First-principles data

Formula	System	experiment	Theory	Melting point [K]
rock-salt barium monosulfide	under 1.5 GPa pressure	BaS (cubic, Fm-3m) at ambient pressure: melting point = 2473 K	r²SCAN	2551